Simulation summary

1. ordered Ga₀.₂Al₀.₈As₀.₂Sb₀.₈ in R3m, +3% biaxial strain in (0001), no Poisson relaxation: PET-MAD-S 1.6 (machine-learned potential) (remark: without LO-TO splitting) highest-frequency Γ mode without LO–TO splitting 344 cm-1
2. Ti₂HfZn in I4/mmm: DFT (LDA) atomic volume 16.2 Å^3/atom
3. PbTi₂SnO₆ in Amm2, +1.2% (001) biaxial strain: SevenNet-0 (machine-learned potential) strain energy E_s 1.788 meV per atom, average in-plane stress (tensile positive) 1.629 GPa
4. h-TiAl₂: AM05 calculated bandgap 0.00 eV